r2SCAN gives an O atom (bonded to 3 In and 1 Zn; 3.47 Å from the defect) at an O vacancy (charge 0; the missing O was bonded to 2 In and 2 Zn; nearest metals In at 1.7 Å, Zn at 1.8 Å, In at 2.4 Å, Ga at 3.0 Å and Zn at 3.5 Å) in amorphous InGaZnO4 (remark: not checked against measurements; a learned potential made the glass; includes a lasting rearrangement of the glass; with the core hole its sign may differ) an initial-state O 1s binding-energy shift (relative to its element's mean in the defect-free film) of 0.00 eV and an initial-state O 1s binding-energy shift (relative to the same atom without the defect) of -0.30 eV.